Relaxed structures from a DFT study of the O vacancy at the threading edge (a-type) dislocation in ZnO (P63mc)

They can include metastable forms and reference structures, such as a clean host or a free molecule. Learned potentials proposed many of the starting structures, and made any amorphous part.

The defect in the dipole's cell (O339Zn340), relaxed in r2SCAN:
679
Lattice="27.3351 0 0 1.646 28.0585 -0.0001 0 0 10.4225" pbc="T T T"
Zn 12.31 9.164 0.001
Zn 10.871 17.76 -0.001
Zn 12.479 20.547 -0.001
Zn 24.521 19.344 0.457
O 6.564 8.888 1.948
O 12.334 9.212 1.943
O 9.399 9.272 1.932
O 7.779 12.006 1.942
O 13.954 11.96 1.946
O 10.884 12.118 1.949
O 24.528 14.119 1.936
O 21.485 14.249 1.943
O 27.573 14.251 1.943
O 3.224 14.535 1.949
O 18.497 14.518 1.95
O 23.019 17.021 1.941
O 26.028 17.016 1.94
O 1.624 17.359 1.94
O 20.088 17.356 1.94
O 19.492 0.229 1.986
O 22.863 0.152 1.986
O 26.237 0.18 1.985
O 2.346 0.333 1.981
O 16.06 0.429 1.984
O 5.801 0.518 1.982
O 12.63 0.625 1.988
O 9.232 0.656 1.988
O 0.597 2.935 1.977
O 21.19 2.907 1.979
O 24.551 2.879 1.978
O 17.808 3.019 1.98
O 4.03 3.083 1.977
O 14.376 3.23 1.985
O 7.487 3.294 1.984
O 10.93 3.452 1.999
O 22.891 5.629 1.971
O 26.219 5.635 1.97
O 2.236 5.72 1.969
O 19.562 5.699 1.972
O 16.199 5.849 1.973
O 5.638 5.896 1.97
O 12.759 6.131 1.986
O 9.106 6.21 1.988
O 24.545 8.435 1.961
O 21.365 8.483 1.961
O 27.727 8.491 1.96
O 3.53 8.649 1.957
O 18.23 8.626 1.96
O 15.184 8.838 1.954
O 22.984 11.297 1.952
O 26.087 11.3 1.952
O 19.915 11.443 1.953
O 1.821 11.454 1.953
O 4.828 11.707 1.95
O 16.904 11.676 1.953
O 6.219 14.784 1.952
O 15.506 14.753 1.953
O 9.308 14.924 1.957
O 12.441 14.912 1.957
O 4.639 17.581 1.956
O 17.079 17.565 1.957
O 7.728 17.719 1.961
O 14.008 17.708 1.961
O 10.872 17.762 1.963
O 21.9 20.169 1.963
O 27.137 20.164 1.962
O 2.883 20.342 1.961
O 18.824 20.346 1.962
O 6.049 20.472 1.965
O 9.26 20.541 1.967
O 12.48 20.541 1.968
O 15.677 20.472 1.965
O 24.512 22.6 2.014
O 20.987 22.917 1.98
O 28.043 22.898 1.979
O 4.14 23.093 1.976
O 17.573 23.122 1.978
O 7.522 23.225 1.975
O 14.215 23.241 1.976
O 10.873 23.276 1.975
O 22.831 25.481 1.996
O 26.187 25.463 1.996
O 2.312 25.648 1.984
O 19.384 25.7 1.985
O 5.762 25.831 1.98
O 15.959 25.895 1.983
O 9.18 25.962 1.981
O 12.569 25.984 1.983
Zn 23.29 18.909 2.521
Zn 25.751 18.901 2.52
Zn 22.863 2.036 2.598
Zn 19.475 2.117 2.597
Zn 26.252 2.067 2.596
Zn 2.347 2.216 2.596
Zn 16.046 2.317 2.597
Zn 5.803 2.404 2.597
Zn 12.607 2.521 2.599
Zn 9.24 2.551 2.599
Zn 0.578 4.812 2.595
Zn 21.211 4.782 2.596
Zn 24.556 4.754 2.597
Zn 17.849 4.896 2.595
Zn 3.973 4.958 2.593
Zn 14.429 5.105 2.598
Zn 7.427 5.169 2.598
Zn 10.925 5.357 2.603
Zn 22.941 7.495 2.599
Zn 26.152 7.501 2.598
Zn 2.01 7.577 2.596
Zn 19.754 7.559 2.598
Zn 5.135 7.713 2.593
Zn 16.632 7.68 2.596
Zn 8.137 7.911 2.594
Zn 13.608 7.861 2.597
Zn 21.403 10.339 2.597
Zn 24.536 10.292 2.596
Zn 27.672 10.346 2.596
Zn 3.415 10.503 2.593
Zn 18.327 10.483 2.594
Zn 6.418 10.737 2.585
Zn 15.32 10.693 2.587
Zn 12.373 11.046 2.605
Zn 9.36 11.097 2.601
Zn 22.966 13.145 2.588
Zn 26.092 13.147 2.588
Zn 1.828 13.306 2.587
Zn 19.899 13.295 2.587
Zn 16.913 13.534 2.586
Zn 4.815 13.564 2.586
Zn 7.807 13.846 2.598
Zn 13.921 13.803 2.598
Zn 10.87 13.953 2.606
Zn 24.522 15.953 2.578
Zn 21.443 16.093 2.589
Zn 27.607 16.094 2.589
Zn 3.214 16.394 2.585
Zn 18.504 16.378 2.585
Zn 6.228 16.634 2.597
Zn 15.495 16.604 2.597
Zn 9.312 16.773 2.603
Zn 12.424 16.76 2.603
Zn 1.414 19.204 2.579
Zn 20.291 19.203 2.579
Zn 4.504 19.436 2.59
Zn 17.212 19.42 2.59
Zn 7.671 19.577 2.596
Zn 10.87 19.62 2.599
Zn 14.061 19.565 2.596
Zn 22.642 21.925 2.589
Zn 26.382 21.917 2.59
Zn 2.471 22.172 2.58
Zn 19.229 22.178 2.581
Zn 5.861 22.331 2.588
Zn 15.867 22.33 2.59
Zn 9.209 22.407 2.594
Zn 12.536 22.406 2.595
Zn 24.505 24.546 2.584
Zn 21.051 24.792 2.595
Zn 27.965 24.77 2.595
Zn 4.081 24.965 2.594
Zn 17.624 24.996 2.595
Zn 7.501 25.1 2.595
Zn 10.879 25.149 2.598
Zn 14.242 25.114 2.598
Zn 22.809 27.382 2.597
Zn 26.198 27.363 2.597
Zn 2.306 27.532 2.597
Zn 19.375 27.588 2.597
Zn 5.762 27.713 2.596
Zn 9.193 27.846 2.598
Zn 15.947 27.781 2.598
Zn 12.569 27.866 2.601
Zn 10.847 8.369 2.775
O 8.117 7.907 4.548
O 9.376 11.05 4.548
O 22.963 13.136 4.55
O 26.094 13.139 4.55
O 24.522 15.943 4.536
O 21.43 16.072 4.549
O 27.622 16.073 4.548
O 23.067 18.831 4.457
O 25.978 18.823 4.455
O 19.473 2.138 4.587
O 22.864 2.056 4.587
O 26.254 2.09 4.585
O 2.346 2.24 4.584
O 16.046 2.334 4.588
O 5.803 2.425 4.587
O 12.611 2.523 4.595
O 9.237 2.553 4.594
O 0.576 4.831 4.576
O 21.212 4.796 4.578
O 24.556 4.77 4.578
O 17.851 4.912 4.579
O 3.97 4.976 4.576
O 14.427 5.12 4.587
O 7.431 5.188 4.585
O 10.933 5.319 4.605
O 22.941 7.501 4.567
O 26.15 7.508 4.566
O 2.005 7.583 4.562
O 19.756 7.561 4.565
O 5.127 7.714 4.555
O 16.634 7.68 4.56
O 13.611 7.858 4.556
O 10.829 8.055 4.612
O 21.397 10.334 4.56
O 24.535 10.29 4.56
O 27.673 10.343 4.56
O 3.419 10.495 4.558
O 18.319 10.473 4.56
O 6.424 10.736 4.552
O 15.309 10.687 4.556
O 12.349 10.989 4.555
O 1.84 13.293 4.552
O 19.886 13.282 4.552
O 16.897 13.521 4.557
O 4.829 13.553 4.555
O 7.823 13.825 4.557
O 13.902 13.777 4.559
O 10.869 13.928 4.56
O 3.227 16.379 4.555
O 18.492 16.361 4.555
O 6.241 16.62 4.564
O 15.482 16.587 4.564
O 12.418 16.746 4.567
O 9.316 16.759 4.567
O 1.477 19.199 4.55
O 20.232 19.197 4.551
O 4.529 19.425 4.566
O 17.188 19.408 4.567
O 7.68 19.571 4.571
O 10.869 19.615 4.572
O 14.052 19.556 4.571
O 22.666 21.915 4.611
O 26.354 21.904 4.612
O 2.471 22.182 4.586
O 19.228 22.185 4.587
O 5.862 22.339 4.581
O 15.865 22.335 4.582
O 9.209 22.414 4.58
O 12.536 22.412 4.581
O 24.504 24.58 4.595
O 21.056 24.804 4.594
O 27.958 24.784 4.594
O 4.078 24.986 4.587
O 17.626 25.012 4.588
O 7.499 25.117 4.585
O 14.243 25.128 4.586
O 10.879 25.163 4.586
O 22.805 27.406 4.594
O 26.201 27.388 4.594
O 2.306 27.555 4.589
O 19.375 27.606 4.591
O 5.761 27.737 4.587
O 15.948 27.796 4.59
O 9.191 27.861 4.588
O 12.569 27.879 4.59
Zn 9.164 6.263 5.145
Zn 22.862 0.176 5.207
Zn 26.239 0.208 5.203
Zn 19.488 0.253 5.203
Zn 2.347 0.36 5.202
Zn 16.058 0.449 5.202
Zn 5.803 0.543 5.202
Zn 12.63 0.635 5.203
Zn 9.231 0.668 5.202
Zn 21.188 2.925 5.201
Zn 24.552 2.898 5.201
Zn 0.6 2.957 5.197
Zn 17.805 3.038 5.197
Zn 4.033 3.107 5.195
Zn 14.372 3.248 5.195
Zn 7.492 3.32 5.193
Zn 10.929 3.434 5.197
Zn 22.89 5.636 5.195
Zn 26.221 5.644 5.194
Zn 2.243 5.728 5.185
Zn 19.556 5.705 5.19
Zn 5.66 5.904 5.168
Zn 16.184 5.854 5.176
Zn 12.723 6.152 5.157
Zn 24.544 8.432 5.198
Zn 21.364 8.477 5.198
Zn 27.727 8.486 5.196
Zn 3.526 8.638 5.194
Zn 18.231 8.616 5.196
Zn 15.191 8.831 5.194
Zn 6.548 8.884 5.19
Zn 9.398 9.235 5.202
Zn 12.31 9.163 5.212
Zn 22.98 11.288 5.199
Zn 26.087 11.291 5.199
Zn 1.827 11.442 5.197
Zn 19.906 11.431 5.197
Zn 4.83 11.697 5.192
Zn 16.898 11.664 5.193
Zn 13.939 11.935 5.197
Zn 7.788 11.987 5.195
Zn 10.881 12.099 5.207
Zn 24.527 14.109 5.196
Zn 21.473 14.229 5.193
Zn 27.583 14.23 5.194
Zn 3.235 14.522 5.189
Zn 18.484 14.504 5.189
Zn 15.492 14.735 5.198
Zn 6.231 14.77 5.198
Zn 9.311 14.915 5.206
Zn 12.435 14.901 5.206
Zn 23.013 17.003 5.164
Zn 26.035 16.997 5.163
Zn 20.072 17.347 5.191
Zn 1.64 17.351 5.191
Zn 4.647 17.571 5.202
Zn 17.07 17.552 5.201
Zn 7.733 17.716 5.208
Zn 14.002 17.702 5.209
Zn 10.871 17.76 5.21
Zn 21.809 20.168 5.189
Zn 27.232 20.161 5.189
Zn 2.921 20.349 5.205
Zn 18.788 20.35 5.204
Zn 6.06 20.479 5.207
Zn 9.262 20.549 5.209
Zn 12.478 20.548 5.209
Zn 15.666 20.476 5.207
Zn 24.509 22.686 5.228
Zn 20.988 22.935 5.226
Zn 28.038 22.917 5.228
Zn 4.137 23.114 5.208
Zn 17.576 23.137 5.208
Zn 7.52 23.243 5.206
Zn 10.873 23.291 5.206
Zn 14.217 23.255 5.207
Zn 22.828 25.511 5.206
Zn 26.188 25.495 5.207
Zn 2.309 25.672 5.207
Zn 19.384 25.72 5.207
Zn 5.761 25.856 5.205
Zn 15.959 25.912 5.205
Zn 9.18 25.981 5.205
Zn 12.569 26 5.205
Zn 24.525 19.621 5.386
O 9.399 9.271 7.143
O 26.011 17.048 7.117
O 23.039 17.056 7.118
O 21.79 20.173 7.146
O 27.252 20.165 7.145
O 19.487 0.239 7.196
O 22.863 0.163 7.197
O 26.242 0.191 7.195
O 2.346 0.333 7.192
O 16.06 0.429 7.196
O 5.801 0.518 7.194
O 12.63 0.625 7.2
O 9.232 0.657 7.199
O 0.6 2.939 7.188
O 21.188 2.911 7.19
O 24.552 2.884 7.189
O 17.806 3.023 7.191
O 4.03 3.083 7.188
O 14.376 3.23 7.196
O 7.487 3.294 7.195
O 10.93 3.452 7.21
O 22.891 5.631 7.182
O 26.22 5.637 7.181
O 2.237 5.722 7.181
O 19.561 5.702 7.183
O 5.638 5.896 7.181
O 16.198 5.85 7.184
O 12.759 6.131 7.197
O 9.106 6.21 7.199
O 24.545 8.436 7.172
O 21.365 8.485 7.172
O 27.727 8.493 7.171
O 3.53 8.65 7.168
O 18.23 8.628 7.171
O 15.184 8.839 7.166
O 6.564 8.887 7.159
O 12.334 9.212 7.154
O 22.986 11.301 7.163
O 26.085 11.303 7.163
O 19.917 11.447 7.164
O 1.82 11.457 7.164
O 4.828 11.706 7.162
O 16.904 11.675 7.164
O 7.78 12.005 7.154
O 13.954 11.959 7.158
O 10.883 12.117 7.16
O 24.528 14.132 7.15
O 21.491 14.254 7.153
O 27.567 14.254 7.153
O 3.224 14.532 7.16
O 18.498 14.515 7.16
O 6.219 14.782 7.163
O 15.506 14.751 7.164
O 9.308 14.923 7.168
O 12.441 14.911 7.168
O 1.631 17.355 7.159
O 20.083 17.354 7.159
O 4.641 17.578 7.167
O 17.078 17.563 7.167
O 7.729 17.719 7.172
O 14.007 17.707 7.172
O 10.872 17.761 7.174
O 24.527 19.994 7.191
O 2.93 20.352 7.168
O 18.778 20.356 7.169
O 6.065 20.476 7.174
O 9.264 20.543 7.177
O 12.476 20.543 7.178
O 15.661 20.476 7.174
O 24.509 22.726 7.223
O 21.003 22.914 7.207
O 28.023 22.893 7.207
O 4.136 23.095 7.189
O 17.576 23.124 7.191
O 7.521 23.227 7.187
O 14.216 23.243 7.188
O 10.873 23.277 7.187
O 22.825 25.511 7.204
O 26.192 25.493 7.203
O 2.306 25.647 7.196
O 19.388 25.7 7.198
O 5.76 25.831 7.192
O 15.96 25.896 7.194
O 9.18 25.962 7.192
O 12.569 25.985 7.194
Zn 22.863 2.045 7.809
Zn 19.472 2.125 7.809
Zn 26.255 2.075 7.809
Zn 2.347 2.216 7.807
Zn 16.046 2.317 7.808
Zn 5.803 2.405 7.808
Zn 12.607 2.522 7.81
Zn 9.24 2.551 7.81
Zn 0.579 4.815 7.806
Zn 21.21 4.785 7.808
Zn 24.557 4.758 7.808
Zn 17.849 4.899 7.806
Zn 3.973 4.958 7.804
Zn 14.429 5.106 7.809
Zn 7.427 5.169 7.809
Zn 10.925 5.357 7.814
Zn 22.941 7.497 7.81
Zn 26.152 7.503 7.809
Zn 2.01 7.579 7.807
Zn 19.754 7.561 7.809
Zn 5.135 7.713 7.804
Zn 16.632 7.681 7.808
Zn 8.137 7.911 7.806
Zn 13.608 7.861 7.809
Zn 21.404 10.341 7.807
Zn 24.536 10.293 7.807
Zn 27.67 10.349 7.806
Zn 3.413 10.504 7.804
Zn 18.329 10.485 7.805
Zn 6.419 10.736 7.797
Zn 15.32 10.693 7.799
Zn 12.373 11.045 7.816
Zn 9.36 11.096 7.813
Zn 22.97 13.148 7.799
Zn 26.088 13.149 7.799
Zn 1.824 13.309 7.798
Zn 19.904 13.3 7.798
Zn 16.913 13.533 7.798
Zn 4.815 13.562 7.798
Zn 7.808 13.844 7.809
Zn 13.921 13.802 7.809
Zn 10.871 13.952 7.817
Zn 24.522 15.969 7.78
Zn 21.46 16.101 7.775
Zn 27.592 16.099 7.776
Zn 3.22 16.387 7.8
Zn 18.501 16.372 7.8
Zn 6.232 16.632 7.808
Zn 15.493 16.602 7.807
Zn 9.313 16.771 7.815
Zn 12.423 16.759 7.814
Zn 23.084 18.864 7.832
Zn 25.962 18.853 7.83
Zn 1.489 19.204 7.808
Zn 20.219 19.206 7.806
Zn 4.534 19.433 7.806
Zn 17.183 19.418 7.806
Zn 7.681 19.576 7.809
Zn 10.87 19.62 7.811
Zn 14.051 19.564 7.81
Zn 26.298 21.841 7.756
Zn 22.717 21.859 7.759
Zn 2.457 22.171 7.785
Zn 19.242 22.178 7.787
Zn 5.858 22.333 7.798
Zn 15.869 22.331 7.8
Zn 9.208 22.408 7.805
Zn 12.537 22.407 7.806
Zn 24.504 24.608 7.824
Zn 21.062 24.788 7.807
Zn 27.952 24.764 7.807
Zn 4.077 24.966 7.805
Zn 17.627 24.997 7.806
Zn 7.5 25.101 7.807
Zn 14.243 25.115 7.809
Zn 10.879 25.15 7.81
Zn 22.804 27.402 7.811
Zn 26.203 27.383 7.811
Zn 2.305 27.531 7.808
Zn 19.376 27.587 7.808
Zn 5.762 27.713 7.807
Zn 9.192 27.846 7.809
Zn 15.947 27.782 7.809
Zn 12.569 27.867 7.812
Zn 10.847 8.368 7.986
O 24.522 15.926 9.737
O 21.421 16.057 9.735
O 27.627 16.059 9.736
O 19.473 2.137 9.799
O 22.864 2.055 9.799
O 26.254 2.089 9.798
O 2.347 2.24 9.795
O 16.045 2.335 9.8
O 5.803 2.425 9.798
O 12.611 2.524 9.806
O 9.237 2.553 9.805
O 0.576 4.83 9.788
O 21.212 4.796 9.79
O 24.556 4.769 9.789
O 17.851 4.911 9.791
O 3.971 4.976 9.788
O 14.427 5.12 9.798
O 7.432 5.188 9.797
O 10.933 5.319 9.816
O 22.941 7.5 9.778
O 26.15 7.507 9.777
O 2.006 7.582 9.773
O 19.755 7.56 9.776
O 5.128 7.713 9.766
O 16.633 7.68 9.772
O 8.117 7.908 9.759
O 13.611 7.858 9.767
O 10.829 8.056 9.823
O 21.396 10.331 9.771
O 24.535 10.288 9.771
O 27.675 10.341 9.77
O 3.421 10.494 9.769
O 18.317 10.471 9.77
O 6.424 10.737 9.764
O 15.309 10.688 9.768
O 12.349 10.99 9.766
O 9.376 11.05 9.76
O 22.957 13.129 9.761
O 26.098 13.133 9.761
O 1.845 13.289 9.763
O 19.88 13.277 9.763
O 16.897 13.522 9.769
O 4.828 13.555 9.767
O 7.823 13.826 9.768
O 13.902 13.778 9.77
O 10.868 13.928 9.771
O 3.222 16.382 9.769
O 18.495 16.364 9.769
O 6.238 16.621 9.774
O 15.484 16.588 9.775
O 12.418 16.746 9.778
O 9.316 16.76 9.778
O 23.074 18.782 9.759
O 25.966 18.776 9.757
O 1.45 19.212 9.781
O 20.255 19.209 9.78
O 4.52 19.426 9.783
O 17.195 19.409 9.783
O 7.677 19.571 9.784
O 10.869 19.615 9.785
O 14.054 19.557 9.784
O 22.661 21.915 9.799
O 26.36 21.905 9.797
O 2.475 22.183 9.793
O 19.224 22.186 9.794
O 5.862 22.338 9.792
O 15.864 22.334 9.793
O 9.209 22.413 9.792
O 12.535 22.412 9.792
O 24.505 24.565 9.839
O 21.054 24.809 9.808
O 27.96 24.789 9.807
O 4.079 24.988 9.798
O 17.625 25.013 9.8
O 7.5 25.117 9.796
O 14.242 25.128 9.798
O 10.879 25.163 9.797
O 22.806 27.403 9.809
O 26.201 27.385 9.809
O 2.306 27.556 9.8
O 19.374 27.607 9.802
O 5.762 27.738 9.798
O 15.947 27.796 9.801
O 9.191 27.861 9.8
O 12.569 27.879 9.802
Zn 22.862 0.174 10.418
Zn 26.24 0.206 10.415
Zn 19.488 0.252 10.415
Zn 2.348 0.36 10.412
Zn 16.057 0.45 10.413
Zn 5.803 0.543 10.413
Zn 12.629 0.635 10.414
Zn 9.231 0.668 10.414
Zn 21.188 2.924 10.413
Zn 24.552 2.897 10.413
Zn 0.6 2.956 10.409
Zn 17.805 3.038 10.409
Zn 4.033 3.107 10.406
Zn 14.372 3.248 10.407
Zn 7.493 3.32 10.404
Zn 10.928 3.435 10.409
Zn 22.89 5.636 10.407
Zn 26.221 5.643 10.405
Zn 2.244 5.727 10.396
Zn 19.556 5.704 10.402
Zn 5.66 5.904 10.379
Zn 16.183 5.854 10.388
Zn 12.723 6.152 10.368
Zn 9.164 6.264 10.357
Zn 24.544 8.43 10.41
Zn 21.364 8.475 10.41
Zn 27.727 8.484 10.408
Zn 3.527 8.637 10.405
Zn 18.231 8.615 10.407
Zn 15.191 8.831 10.405
Zn 6.548 8.884 10.401
Zn 9.398 9.235 10.413
Zn 22.978 11.283 10.412
Zn 26.089 11.286 10.412
Zn 1.828 11.44 10.408
Zn 19.905 11.428 10.408
Zn 4.829 11.698 10.403
Zn 16.898 11.665 10.404
Zn 13.939 11.935 10.408
Zn 7.788 11.988 10.407
Zn 10.881 12.1 10.418
Zn 24.526 14.092 10.404
Zn 21.467 14.221 10.406
Zn 27.588 14.224 10.407
Zn 3.234 14.524 10.402
Zn 18.484 14.506 10.401
Zn 15.491 14.736 10.41
Zn 6.23 14.771 10.41
Zn 9.311 14.915 10.418
Zn 12.435 14.901 10.418
Zn 22.999 16.937 10.418
Zn 26.046 16.934 10.418
Zn 20.084 17.348 10.396
Zn 1.626 17.352 10.397
Zn 4.644 17.571 10.415
Zn 17.072 17.552 10.415
Zn 7.731 17.715 10.42
Zn 14.003 17.702 10.42
Zn 21.855 20.176 10.407
Zn 27.181 20.173 10.407
Zn 2.909 20.353 10.42
Zn 18.798 20.353 10.419
Zn 6.055 20.479 10.42
Zn 9.261 20.549 10.421
Zn 15.67 20.476 10.421
Zn 24.511 22.631 10.407
Zn 20.995 22.929 10.403
Zn 28.031 22.911 10.402
Zn 4.137 23.113 10.414
Zn 17.576 23.137 10.415
Zn 7.52 23.243 10.416
Zn 10.873 23.29 10.417
Zn 14.217 23.255 10.417
Zn 22.827 25.505 10.419
Zn 26.189 25.489 10.42
Zn 2.311 25.673 10.416
Zn 19.383 25.72 10.416
Zn 5.762 25.856 10.415
Zn 15.958 25.913 10.416
Zn 9.18 25.981 10.416
Zn 12.569 26 10.417
